Within RPBE-D3//r2SCAN+rVV10, CH₂ adsorbed on the hydroxylated monoclinic HfO₂ (-111) surface (2.3 terminal OH/nm² and 2.3 bridging OH/nm²) (molecular adsorption, coverage 0.76 nm⁻²) (remark: not checked against measurements; at best metastable, as a reacted form is lower in r2SCAN+rVV10; a bond of the surface opens) is found to have an adsorption energy (negative if bound) of -2.61 eV.
InMe3 adsorbed on α-quartz SiO2(0001) with 9.7 geminal silanols per nm² (molecular adsorption, coverage 0.70 nm⁻²) was studied in HSE06-D3//r2SCAN+rVV10 (remark: the same calculation in r2SCAN+rVV10 missed its lab check), where its adsorption energy (negative if bound) equals -0.73 eV.